DFT results

r²SCAN gives AlMg₂Si₂N₅ in Cc (ISPIN = 1) a ΔHf of -1.4 eV/atom. r2SCANh gives Ni₃Li₂O₆ in C2/m a calculated minimum direct band gap of 0.48 eV and a mass density of 4.83 g/cc. r2SCAN+U gives V₂Cs₆Cl₇F₅ in P4/mmm a volume of 27 Å3/atom. r²SCAN gives AlBaBO₄ in P31c a calculated minimum direct band gap of 5.04 eV. GGA-PBE predicts that CuSrF₄ in R3̄ has a site magnetic moment (max.) of 0.71 μ_B, a μ0M of 0.11 T and a ferromagnetic stabilization energy relative to the lowest competing magnetic order of 4.9 meV per magnetic atom. r2SCAN+U predicts that MnBaKO₃ in P2₁/m has a magnetic moment of 0.0 Bohr magnetons per atom. r²SCAN gives RaSr2TeO6 in Imm2 a magnetic moment of 0.0 Bohr magnetons per atom. r²SCAN predicts that Ta₃N₂ in Cmcm has a mass density of 15.34 g/cc, an energy above the lowest-energy combination of other phases of 311 meV atom⁻¹, a crystal binding energy relative to isolated atoms of 7.54 eV/atom and a N(EF) of 0.31 per eV per atom. HSEsol predicts that HfLuRbO₄ in Pmma has a magnetic moment of 0.0 Bohr magnetons per atom. r²SCAN predicts that CoTeSe in P2/m has a site magnetic moment (max.) of 1.23 μ_B, a μ0M of 0.19 T, an abs(P(EF)) of 88 % and a ferromagnetic stabilization energy relative to the lowest competing magnetic order of 52 meV per magnetic atom. HSE predicts that LuO₄N in Aem2 has a calculated Eg of 4.5 eV. r2SCAN+rVV10 gives BiSrRb in Pnma a magnetic moment of 0.0 Bohr magnetons per atom. r2SCAN+U predicts that MnCoO₂ in Pmc2₁ has a mass density of 4.80 g/cc. r2SCAN+U predicts that Ti₂Ag₃F₁₄ in P1̄ has a volume of 18 Å3/atom. r²SCAN gives LaLi₃P₂ in P3̄m1 a magnetic moment of 0.0 Bohr magnetons per atom. r2SCAN+rVV10 gives Sc₂KPS₂ in R3̄m a magnetic moment of 0.0 Bohr magnetons per atom.